Calculations on GaAlSb<sub>2</sub> (C222, #21) with SevenNet-l3i5 (machine-learned potential) (remark: doubtful: the cell is unstable against strain in DFT) yield a compression modulus of 52 GPa.

Calculations on anatase (TiO<sub>2</sub>) (P = 2.5 GPa) with DFT (PBEsol) yield a compression modulus of 197 GPa. Experimentally, TiO2 (anatase, I41/amd) has a bulk modulus of 179 GPa (isothermal, high-pressure compression).

Calculations on NiCu<sub>2</sub>In (F-43m, #216) with MACE-MPA-0 (machine-learned potential) yield a compression modulus of 126 GPa.

With PET-OMAD-S (machine-learned potential), we obtain for KCdBi (P4/nmm, #129) a compression modulus of 20 GPa.